* In<sub>2</sub>AlAs<sub>3</sub> (indium aluminum arsenide) (space group Cm, #8), Cm-ordered: MACE-MPA-0 (machine-learned potential) E<sub>f</sub> -0.31 eV per atom
* Co4InAl (space group P-6m2): PET-OMat-S (machine-learned potential) E<sub>f</sub> 0.09 eV per atom